Computed values

Q: What does LC-ωPBE-D3(BJ)/SMD//B3LYP-D4 give for the aqueous AlF2(H2O)-OAl(OH)2(H2O) + H2O2 reaction (Al–O cleaved, etchant O–O bond preserved, Al2O3 cluster model) (extra explicit waters: 3, etchant: 1 M, path: new group binds to the metal first) (remark: this method missed its lab check; includes the metal's uptake of water; the metal may hold too few waters; forms with a further bridge, which can be much lower, were left out)?
A: The ΔGRC relative to isolated reactants (T = 25 °C) is -9.0 kJ/mol, the ΔG‡(TS1) vs. separated reactants (Al–O formation, 25 °C) is 2.4 kJ/mol, the relative free energy ΔG of IM1 at 25 °C (bond still intact, new ligand other than water at the metal centre, separated reactants taken as zero) is -3.4 kJ/mol, the ΔG‡ of TS2 (2 H transfers) measured from the separated reactants at 25 °C is 9.1 kJ/mol, the free energy of intermediate 2, with the bond unbroken and a new non-aqua ligand on the metal centre, relative to the isolated reactants at 25 °C is 7.8 kJ/mol and the relative Gibbs energy of TS3 (Al-O scission, 25 °C, separated reactants = 0) is 43.0 kJ/mol.

Task: estimate the PBE0-D3(BJ)//ωB97X-D3(BJ) result for the gas-phase dissociative ionization e⁻ + W(O)Me → WMe + O⁺ + 2 e⁻ (remark: not checked against measurements).
Answer: thermochemical threshold at 0 K 20.91 eV